Simulation summary

bare Rh(111), surface Rh atom (bonded to 9 Rh, and to Cl and Mo of the adsorbate; 0.2 Å above the adsorbate-free surface's top heavy atom; one of 2 alike) beside intact adsorbed MoCl5, coverage 1.01 per nm²
functional: r2SCAN ΔSCF on r2SCAN+rVV10 geometries
remark: its lab check passed, but had no case like this; includes a rearrangement of the slab
core-level Rh 3d5/2 binding energy (from the Fermi level, calibrated to one measured line): 307.06 eV
core-level Rh 3d5/2 binding-energy shift (relative to the substrate's own line): -0.16 eV
initial-state part of the Rh 3d5/2 shift (relative to the substrate's own line): -0.27 eV
final-state (screening) part of the Rh 3d5/2 shift (relative to the substrate's own line): 0.11 eV